{"compound": "Nb3WS8 (niobium tungsten sulfide)", "space_group": "Cm", "system": "scandium replacing niobium (site 3 of 3), 1 in 12", "method": "HSE", "density of states within about 0.4 eV of the Fermi level [states/eV per atom]": 0.371}
{"compound": "MgRuO4 (magnesium ruthenium oxide)", "system": "thin (001)-oriented layer, about 8 Å thick ({101} on the underlying tetragonal axes)", "method": "DFT-LDA", "work function [eV]": 5.80}